Simulation summary

Crystal, Symmetry, Functional, Result
aluminate sodalite Al6Cd4O12Te, -, hybrid DFT (HSE06), calculated minimum direct band gap 3.89 eV
MgCu2SiSe3S, Pmn2_1, hybrid DFT (HSE06), calculated minimum direct band gap 2.43 eV; calculated band gap with SOC 2.41 eV